Simulation summary

| Compound | Space group | Case | Method | Result |
|---|---|---|---|---|
| SrTaIr | P4/nmm, tetragonal | v_Ta^{×} center, cell size N_atoms = 24 | DFT (PBEsol) | density of states within about 0.4 eV of the Fermi level 0.804 states/eV per atom |
| V12Al3Sn | Pmmm, orthorhombic | - | r2SCAN+SOC | density of states within about 0.4 eV of the Fermi level 1.250 states/eV per atom |
| NiCu4 | I4/mmm, tetragonal | - | r2SCAN+rVV10 | density of states within about 0.2 eV of the Fermi level 0.476 states/eV per atom |
| RbK2I3 | Immm | - | PET-OMat-S (machine-learned potential) | volume 48 Å³ per atom |